According to CCSD(T)//ωB97X-D3(BJ), gaseous Te(NH2) (name: amidotellurium) (remark: not checked against measurements) has an ionisation energy (vertical) of 8.18 eV, a vertical electron affinity of 1.22 eV, an adiabatic electron affinity (AEA) of 1.61 eV and a vertical detachment energy (VDE) of the anion of 1.68 eV. At the ωB97M-V//ωB97X-D3(BJ) level, gaseous SiHFBrI (name: bromofluoroiodosilane) shows an ionisation energy (vertical) of 10.12 eV and an adiabatic ionization potential of 9.87 eV. According to CCSD(T)//ωB97X-D3(BJ), gaseous AlMeI (name: iodo(methyl)aluminium) (remark: not checked against measurements) has an ionisation energy (vertical) of 7.50 eV, a vertical electron affinity of 1.34 eV, an adiabatic electron affinity (AEA) of 1.85 eV and a vertical detachment energy (VDE) of the anion of 2.21 eV. According to PBE0-D3(BJ)//ωB97X-D3(BJ), gaseous PhCN (name: benzonitrile) has an ionisation energy (vertical) of 9.65 eV and an adiabatic ionization potential of 9.47 eV. At the PBE0-D3(BJ)//ωB97X-D3(BJ) level, gaseous NbF3Cl2 (name: dichlorotrifluoroniobium) (remark: not checked against measurements) shows an ionisation energy (vertical) of 12.28 eV, an adiabatic ionization potential of 10.75 eV, a vertical electron affinity of 1.88 eV, an adiabatic electron affinity (AEA) of 2.71 eV and a vertical detachment energy (VDE) of the anion of 3.24 eV. At the ωB97M-V//ωB97X-D3(BJ) level, gaseous Al(GeH3)Cl2 (name: dichloro(germyl)aluminium) (remark: not checked against measurements) shows an ionisation energy (vertical) of 10.35 eV, an adiabatic ionization potential of 9.43 eV, a vertical electron affinity of 0.11 eV, an adiabatic electron affinity (AEA) of 1.18 eV and a vertical detachment energy (VDE) of the anion of 2.16 eV. According to r2SCAN-D4//ωB97X-D3(BJ), gaseous ScH2(NH2) (name: amidodihydridoscandium) (remark: not checked against measurements) has an ionisation energy (vertical) of 9.09 eV, an adiabatic ionisation potential (AIP) for forming the rearranged cation of 6.91 eV, a vertical electron affinity of 0.42 eV, an adiabatic electron affinity (AEA) of 0.65 eV and a vertical detachment energy (VDE) of the anion of 0.77 eV. At the PBE0-D3(BJ)//ωB97X-D3(BJ) level, gaseous YCl2(NEtMe) (name: dichloro(ethylmethylamido)yttrium) (remark: not checked against measurements) shows an ionisation energy (vertical) of 8.31 eV, an adiabatic ionisation potential (AIP) for forming the rearranged cation of 7.58 eV, a vertical electron affinity of 0.91 eV, an adiabatic electron affinity (AEA) of 1.04 eV and a vertical detachment energy (VDE) of the anion of 1.23 eV. According to r2SCAN-D4//ωB97X-D3(BJ), gaseous Rh(O2CH) (name: (formato)rhodium) (remark: not checked against measurements) has an ionisation energy (vertical) of 8.57 eV, an adiabatic ionization potential of 8.23 eV and a vertical electron affinity of 1.09 eV. According to r2SCAN-D4//ωB97X-D3(BJ), gaseous SiH3(hfac) (name: (hexafluoroacetylacetonato)silane) (remark: not checked against measurements) has an ionisation energy (vertical) of 10.08 eV, an AIE (cation is a loosely bound fragment complex) of 9.06 eV, a vertical electron affinity of 1.27 eV, an adiabatic electron affinity (AEA) of 2.24 eV and a vertical detachment energy (VDE) of the anion of 2.78 eV. At the PBE0-D3(BJ)//ωB97X-D3(BJ) level, gaseous SiH3(SH) (name: (sulfanyl)silane) (remark: not checked against measurements) shows an ionisation energy (vertical) of 9.83 eV and an adiabatic ionization potential of 9.58 eV. At the ωB97M-V//ωB97X-D3(BJ) level, gaseous Ti(SMe)4 (name: tetrakis(methanethiolato)titanium) (remark: not checked against measurements) shows an ionisation energy (vertical) of 8.72 eV, an adiabatic ionisation potential (AIP) for forming the rearranged cation of 8.07 eV, a vertical electron affinity of 1.67 eV, an adiabatic electron affinity (AEA) of 2.27 eV and a vertical detachment energy (VDE) of the anion of 2.62 eV. According to PBE0-D3(BJ)//ωB97X-D3(BJ), gaseous SH(OiPr) (name: hydrido(isopropoxo)sulfur) (remark: not checked against measurements) has an ionisation energy (vertical) of 9.18 eV, an adiabatic electron affinity (AEA) of 0.39 eV and a vertical detachment energy (VDE) of the anion of 2.38 eV. According to CCSD(T)//ωB97X-D3(BJ), gaseous HOCH2CH2OH (name: ethylene glycol) has an ionisation energy (vertical) of 10.71 eV and an adiabatic ionization potential of 9.72 eV. At the PBE0-D3(BJ)//ωB97X-D3(BJ) level, gaseous AlH2(NH3) (name: amminedihydridoaluminium) (remark: not checked against measurements) shows an ionisation energy (vertical) of 6.50 eV, an adiabatic ionization potential of 5.63 eV, an adiabatic EA with the anion optimized to a complex of weakly interacting fragments of 0.25 eV and a vertical electron detachment energy of the weakly bound anionic fragment complex of 1.43 eV. According to r2SCAN-D4//ωB97X-D3(BJ), gaseous YBr2(NH2) (name: amidodibromoyttrium) (remark: not checked against measurements) has an ionisation energy (vertical) of 9.37 eV, an adiabatic ionization potential of 8.76 eV, a vertical electron affinity of 1.04 eV, an adiabatic electron affinity (AEA) of 1.15 eV and a vertical detachment energy (VDE) of the anion of 1.28 eV. According to PBE0-D3(BJ)//ωB97X-D3(BJ), gaseous Ru(allyl)2(cod) (name: bis(allyl)(1,5-cyclooctadiene)ruthenium) (remark: not checked against measurements) has an ionisation energy (vertical) of 7.41 eV and an adiabatic ionization potential of 6.80 eV. At the B2GP-PLYP-D3(BJ)//ωB97X-D3(BJ) level, gaseous WO2(OMe)2 (name: dimethoxodioxotungsten) (remark: not checked against measurements; spin-contaminated) shows an ionisation energy (vertical) of 10.95 eV. According to r2SCAN-D4//ωB97X-D3(BJ), gaseous MoMeF (name: fluoro(methyl)molybdenum) (remark: not checked against measurements) has an ionisation energy (vertical) of 8.26 eV, an adiabatic ionization potential of 8.14 eV and a vertical electron affinity of 0.49 eV. At the ωB97M-V//ωB97X-D3(BJ) level, gaseous AlBr3(py) (name: tribromo(pyridine)aluminium) (remark: not checked against measurements) shows an ionisation energy (vertical) of 9.71 eV, an adiabatic ionization potential of 9.03 eV, a vertical electron affinity of 0.95 eV, an adiabatic electron affinity (AEA) of 1.46 eV and a vertical detachment energy (VDE) of the anion of 1.77 eV. According to B2GP-PLYP-D3(BJ)//ωB97X-D3(BJ), gaseous In(SiH3)3 (name: tris(silyl)indium) (remark: not checked against measurements) has an ionisation energy (vertical) of 8.69 eV, an adiabatic ionization potential of 7.88 eV, a vertical electron affinity of 1.09 eV, an adiabatic electron affinity (AEA) of 1.37 eV and a vertical detachment energy (VDE) of the anion of 1.96 eV. According to PBE0-D3(BJ)//ωB97X-D3(BJ), gaseous ZnH(NMe2) (name: (dimethylamido)hydridozinc) (remark: not checked against measurements) has an ionisation energy (vertical) of 7.61 eV and an adiabatic ionization potential of 7.42 eV. According to CCSD(T)//ωB97X-D3(BJ), gaseous InClI (name: chloroiodoindium) (remark: not checked against measurements) has an ionisation energy (vertical) of 8.48 eV, an adiabatic ionization potential of 7.71 eV and an adiabatic electron affinity (AEA) of 3.33 eV. According to r2SCAN-D4//ωB97X-D3(BJ), gaseous SiBr4 (name: silicon tetrabromide) (remark: this method's mean absolute error is over its lab check's limit) has an ionisation energy (vertical) of 10.04 eV.